Computed values

C4HfNb5 in No. 12
functional: DFT (r2SCAN)
coherence length without defects in r2SCAN: 1704 nm
London penetration depth without defects in r2SCAN: 76 nm
product of λ and the phonons' mean square energy in r2SCAN: 541 meV²
logarithmic mean energy of the phonons that couple in r2SCAN: 23.4 meV
depairing current density without defects: 1.04 MA/cm²

C5Ta2Zr4 in No. 12
functional: DFT (r2SCAN)
coherence length without defects in r2SCAN: 5105 nm
London penetration depth without defects in r2SCAN: 61 nm
product of λ and the phonons' mean square energy in r2SCAN: 793 meV²
logarithmic mean energy of the phonons that couple in r2SCAN: 34.9 meV